First-principles data

We ran HSE06 hybrid DFT on diindium selenide (P3̄m1) (lattice parameters set to In₂Te values) and found that its electronic density of states near the Fermi level (within about 0.2 eV) is 0.095 states/eV per atom. We ran DFT (PBEsol) on Ir₂BiSbP₂ (P2₁) (remark: doubtful) and found that its mean high-frequency relative permittivity is 24.05 and its n_avg (long-wavelength limit, mean over directions) is 4.904.